DFT results

Calculations on YbHgF4 [P4/mmm] with r²SCAN yield an ε″ (interband, 3 eV) of 0.01 and an ε″ (interband, 5 eV) of 1.5.